Calculated properties

Compound; Space group; Case; Functional; Theoretical band gap [eV]
Ga3InSe3S; P3m1; at p = 4.5 GPa; GW (G0W0@PBEsol); 1.34